Simulation summary

CoTi$_{4}$P$_{6}$O$_{24}$ (space group R$\bar{3}$) | r2SCAN+U | isochoric specific heat at 298 K 0.683 J/(g K)
KF·2H$_{2}$O (space group Pmc2$_{1}$) | r2SCAN+rVV10 (remark: without LO-TO splitting) | top optical phonon 3591 cm-1